Crystal	Case	Method	Remark	Result
amorphous In-Ga-Zn oxide (In:Ga:Zn = 2:3:1)	Ga atom (bonded to 4 O; 3.25 Å from the defect) at an O vacancy with one H 3.0 Å away (charge -1; as H on metal; the missing O was bonded to 2 Ga and 1 Zn; the metals nearest to the vacant site are Zn at 1.8 Å, In at 2.0 Å, In at 2.5 Å, Ga at 3.3 Å and Ga at 3.5 Å)	LAK on r²SCAN geometries	such values missed their lab check; a learned potential made the glass; metals trap two of the electrons, and in HSE06 such forms are almost never as stable as charge +1; includes a lasting rearrangement of the glass	C_Q(⁷¹Ga) 19.9 MHz
am-Ga2O3	Ga atom (with a share of the trapped electrons; neighbours O at 1.88, 1.92 and 1.93 Å; nearest metal Ga at 2.78 Å; 1.42 Å from the defect) at an O vacancy (charge 0; the missing O was bonded to 3 Ga; nearest metals Ga at 1.4 Å, Ga at 1.7 Å, Ga at 2.5 Å, Ga at 3.3 Å and Ga at 3.4 Å)	r2SCAN	such values missed their lab check; a learned potential made the glass	C_Q(⁷¹Ga) -22.9 MHz; electric field gradient asymmetry parameter 0.21
amorphous In-Ga oxide (In:Ga = 2:1)	Ga atom (bonded to 5 O at 1.83 to 2.09 Å), defect-free, quenched sample 4	LAK on r²SCAN geometries	such values missed their lab check; a learned potential made the glass	C_Q(⁷¹Ga) 12.9 MHz
amorphous In-Ga oxide (In:Ga = 1:5)	Ga atom (bonded to 5 O at 1.82 to 2.34 Å), defect-free, quenched sample 4	r²SCAN with semicore states	such values missed their lab check; a learned potential made the glass; the sign means little, as η is near 1	C_Q(⁷¹Ga) 30.1 MHz
amorphous Ga-Zn oxide (Ga:Zn = 5:1)	Ga atom (bonded to 4 O at 1.78 to 1.89 Å), defect-free, quenched sample 7	LAK on r²SCAN geometries	such values missed their lab check; a learned potential made the glass	C_Q(⁷¹Ga) -14.2 MHz
non-crystalline In–Ga–Zn oxide with [In]:[Ga]:[Zn] = 1:4:1	Ga atom (bonded to 4 O; 3.05 Å from the defect) at an O vacancy (charge +2; the missing O was bonded to 1 In, 1 Ga and 1 Zn; nearest metals Ga at 2.0 Å, Zn at 2.3 Å, In at 2.8 Å, Ga at 3.1 Å and Zn at 3.1 Å)	r2SCAN	such values missed their lab check; a learned potential made the glass; includes a lasting rearrangement of the glass	C_Q(⁷¹Ga) 9.3 MHz; electric field gradient asymmetry parameter 0.71
amorphous Ga-Zn-O with Ga:Zn = 2:1	Ga atom (bonded to 4 O; 2.19 Å from the defect) at an O vacancy (charge 0; the missing O was bonded to 3 Ga; nearest metals Ga at 1.5 Å, Ga at 1.9 Å, Ga at 2.2 Å, Ga at 3.1 Å and Zn at 3.4 Å)	LAK on r²SCAN geometries	such values missed their lab check; a learned potential made the glass; includes a lasting rearrangement of the glass	C_Q(⁷¹Ga) 34.2 MHz
amorphous Ga-Zn oxide (Ga:Zn = 1:5)	Ga atom (neighbours O at 1.83, 1.83 and 1.85 Å; H at 1.61 Å; nearest metal Zn at 2.89 Å; 1.61 Å from the defect) at an O vacancy holding two H (charge +2; as one H on metal and a hydroxyl; the missing O was bonded to 1 Ga and 3 Zn; nearest metals Ga at 1.8 Å, Zn at 1.9 Å, Zn at 2.5 Å, Ga at 3.2 Å and Zn at 3.2 Å)	LAK on r²SCAN geometries	such values missed their lab check; a learned potential made the glass; the sign means little, as η is near 1	C_Q(⁷¹Ga) 13.5 MHz; electric field gradient asymmetry parameter 0.89
amorphous In-Ga-O with In:Ga = 1:1	Ga atom (neighbours O at 1.84, 1.89, 1.91 and 2.24 Å; H at 1.66 Å; nearest metal Ga at 2.98 Å; 1.66 Å from the defect) at an O vacancy holding one H (charge +1; as H on metal; the missing O was bonded to 2 In and 1 Ga; nearest metals Ga at 1.7 Å, In at 2.2 Å, In at 2.3 Å, In at 3.6 Å and In at 3.7 Å)	r2SCAN	such values missed their lab check; a learned potential made the glass	C_Q(⁷¹Ga) -16.4 MHz; electric field gradient asymmetry parameter 0.76
amorphous In-Ga oxide (In:Ga = 1:2)	Ga atom (bonded to 4 O; 3.35 Å from the defect) at interstitial H (charge +1; as a hydroxyl; nearest metals Ga at 2.3 Å, Ga at 2.7 Å, In at 2.7 Å, Ga at 2.8 Å and Ga at 2.9 Å)	r2SCAN	such values missed their lab check; a learned potential made the glass; includes a lasting rearrangement of the glass	C_Q(⁷¹Ga) -8.7 MHz; electric field gradient asymmetry parameter 0.49
non-crystalline In–Ga–Zn oxide with [In]:[Ga]:[Zn] = 1:3:6	Ga atom (bonded to 4 O at 1.83 to 1.93 Å), non-defective cell, melt-quench realization 5	r²SCAN with semicore states	such values missed their lab check; a learned potential made the glass; the sign means little, as η is near 1	C_Q(⁷¹Ga) 11.0 MHz
amorphous In-Ga-Zn oxide (In:Ga:Zn = 5:1:3)	Ga atom (bonded to 4 O at 1.81 to 1.85 Å), defect-free, quenched sample 5	r²SCAN with semicore states	such values missed their lab check; a learned potential made the glass	C_Q(⁷¹Ga) -11.2 MHz